Computed values

Compound & Symmetry & System & Theory & Remark & Result \\
\hline
(2×1)-reconstructed Si(100) surface with each dimer atom capped by one F & - & C atom (in C5H13AlO; bonded to H, O and 2 C) of reacted AlMe2(OiPr) (turned into C5H13AlFO (with F from the slab, on Si)), θ = 0.85 nm⁻² & PBEsol ΔSCF on r2SCAN+rVV10 geometries & not checked against measurements; other products may be lower; less sure, as electrons probably drifted into a level that the hole pulls down & core-level C 1s binding-energy shift (relative to C bonded to H, O and 2 C in gaseous AlMe2(OiPr)) 0.81 eV \\
B_Si substitutional defect at the (131) twin boundary in C54-type TiSi$_2$ & - & solute on the silicon site, offset 1.1 Å from the boundary plane, 0.73 nm² of GB area per solute, lattice constants a < b < c & DFT (r2SCAN) & not checked against measurements & segregation energy from a substitutional site in bulk TiSi2 (negative if bound) -0.65 eV \\
the reaction Al(CH3)Cl* → Al(CH3)* + Cl* on W(110) & - & - & RPBE//rev-vdW-DF2 & this method puts whole depositions too far uphill; a bond is so stretched that an adsorbate may be little more than its pieces & reaction energy (each species adsorbed separately) -0.40 eV \\
reaction Mo(OH)* + H* → Mo* + H$_2$O* on Mo(111) & - & - & harmonic transition-state theory on RPBE//rev-vdW-DF2 & the saddle is only one stage's, and another may be higher; DFT didn't follow the whole path & log10 of the forward rate constant in s⁻¹ (200 °C, per site at unit coverages) -6.7; log10 of the forward rate constant in s⁻¹ (300 °C, per site at unit coverages) -3.2; log10 of the forward rate constant in s⁻¹ (400 °C, per site at unit coverages) -0.7; log10 of the backward rate constant in s⁻¹ (300 °C, per site at unit coverages) 8.3 \\
gas-phase ion-pair formation e⁻ + mmp → Me2CO⁺ + CH2OMe⁻ (rearranged) + e⁻ & - & parent molecule: 1-methoxy-2-methyl-2-propoxyl radical & CCSD(T)//ωB97X-D3(BJ) & not checked against measurements & thermochemical threshold energy at 0 K 7.83 eV \\
InGaZnO$_4$ (amorphous, bare surface) & - & surface Ga atom (bonded to 4 O, and to N of the adsorbate; 2.0 Å below the adsorbate-free surface's top heavy atom) beside intact adsorbed In(NMe2)3, θ = 0.86 nm⁻² & HSE06 ΔSCF on r2SCAN+rVV10 geometries & its lab check passed, but had no case like this; one small patch, and a learned potential made the glass; its calibration, in a metal, may not carry over & core-level Ga 2p3/2 binding energy (from the vacuum level of the adsorbate-free surface, calibrated to one measured line) 1123.33 eV \\
Si2Cl6 adsorbed on β-Si3N4(0001) with 6.0 OH and 6.0 NH per nm² & - & coverage 0.67 per nm², intact & HSE06-D3//r2SCAN+rVV10 & not checked against measurements; partly dissociated, with a bond stretched by over 18%; the surface is metastable, as it has a lower form; a bond of the surface opens & adsorption energy (negative if bound) -1.05 eV \\
zirconium trialuminide & I4/mmm & zirconium-on-aluminum-site plus aluminum monovacancy pair, D0₂₃ structure & RPBE & the same calculation in r2SCAN missed its lab check on diffusion in compounds & effective formation energy (stoichiometric crystal at 300 °C) 2.70 eV \\
two-atom system of uncharged Co and Cu in free space & - & lowest-energy state found, with respect to the isolated atoms & scalar-relativistic LDA & not checked against measurements & interaction energy (2 Å apart) -2.551 eV \\
magnesium- and germanium-codoped wurtzite GaN, with 4.17% and 4.17% of cation sites occupied, respectively & - & fully relaxed, single Ga$_{44}$Mg$_2$Ge$_2$N$_{48}$ SQS & DFT (r2SCAN) & not checked against measurements & lattice constant a 3.188 Å; lattice constant c 5.188 Å \\
aqueous reaction in which H$_2$O$_2$ oxidizes SiH$_3$-H at its Si–H bond & - & etchant conc. 1 M, single-step oxidation, 3 added explicit H₂O & ωB97M-V/SMD//B3LYP-D4 & this method missed its lab check & gas-phase electronic part of the Gibbs energy barrier at 25 °C 79.5 kJ/mol; continuum solvation part of the Gibbs energy barrier at 25 °C 23.3 kJ/mol; zero-point part of the Gibbs energy barrier at 25 °C 0.1 kJ/mol; thermal enthalpy part of the Gibbs energy barrier at 25 °C -0.9 kJ/mol; entropic (-TΔS) part of the Gibbs energy barrier at 25 °C 39.4 kJ/mol \\
GaN (P63mc) with Ge on 6.25% of the Ga sites (2.7×10²¹ cm⁻³) & - & periodic array of neutral dopants, at the undoped r2SCAN lattice, site symmetry 3m & DFT (r2SCAN) & not checked against measurements & mean nearest-neighbor distance of Ge 1.909 Å; displacement of Ge from the lattice site 0.00 Å; mean nearest-neighbor distance of the replaced atom in the undoped host 1.948 Å \\
P substituting for Si at the coincidence interface of Si-terminated CoSi2(111) with two sheets of graphene & - & most stable site, one solute atom per 1.10 nm², matched at 3:7 surface cells, rotated by 10.9°, graphene strained by 0.1% and 0.1% & r2SCAN+rVV10 & an idealized interface, with no sites tried inside the graphene & shortest P-Co distance from the solute 2.21 Å; shortest P-Si distance from the solute 2.61 Å; Bader charge of the P solute -0.36 e; Voronoi volume of the P solute 18.7 Å³ \\
gas-phase ion-pair formation e⁻ + Fe(CO)3(NMe3) → Fe(CO)3⁻ + NMe3⁺ + e⁻ & - & - & r2SCAN-D4//ωB97X-D3(BJ) & not checked against measurements; a ground state's spin is unsure & thermochemical threshold energy at 0 K 7.05 eV \\
low quartz (silica) & - & Na interstitial, total magnetic moment 1 μB for q = 0 and 0 μB for q = -1, metastable configuration at q = -1 & DFT (r2SCAN) & one charge is never the lowest (negative U); one vibration describes it poorly; such barriers missed their lab check, and real ones can be far lower & classical capture barrier from the configuration-coordinate curves (electron capture at charge 0) 0.32 eV; classical capture barrier from the configuration-coordinate curves (hole capture at charge -1) 2.16 eV \\
180° domain wall on the (21-30) plane in wurtzite SiC & - & at +4% biaxial strain transverse to the polar axis, IDB* domain wall, kink-to-kink distance 2½ cells, step carried by the kinks already present & HSE06 on r2SCAN+rVV10 geometries & not checked against measurements & wall energy 438.2 mJ/m²; barrier for the whole wall to move one step 335.1 mJ/m² \\